Q: What does LAK on r2SCAN geometries give for the 3C polytype of SiC (F-43m) with titanium substituting for 3.12% of the silicon at a dopant density of 1.5×10²¹ cm⁻³ (periodic array of neutral dopants, at the undoped r2SCAN lattice, no spin-orbit coupling) (remark: the same calculation in HSE06 missed its lab check)?
A: The calculated Eg(doped) − Eg(undoped), taken between host-like band edges is 0.079 eV.

Task: estimate the r2SCAN result for anatase TiO2 (I41/amd) with H/(H+O) = 3.12% (1.8×10²¹ cm⁻³) (periodic array of neutral dopants, at the undoped r2SCAN lattice, no spin-orbit coupling) (remark: the same calculation in HSE06 missed its lab check).
Answer: calculated Eg(doped) − Eg(undoped), taken between host-like band edges 0.168 eV

Task: estimate the LAK on r2SCAN geometries result for Si-doped GaP (F-43m, 6.25% of P sites substituted, 1.5×10²¹ cm⁻³) (periodic array of neutral dopants, at the undoped r2SCAN lattice, no spin-orbit coupling) (remark: the same calculation in HSE06 missed its lab check).
Answer: calculated Eg(doped) − Eg(undoped), taken between host-like band edges -0.205 eV

Q: What does HSE06 on r2SCAN geometries give for anatase TiO2 (I41/amd) with Zr/(Zr+Ti) = 6.25% (1.8×10²¹ cm⁻³) (periodic array of neutral dopants, at the undoped r2SCAN lattice, no spin-orbit coupling) (remark: this method missed its lab check)?
A: The calculated Eg(doped) − Eg(undoped), taken between host-like band edges is 0.058 eV.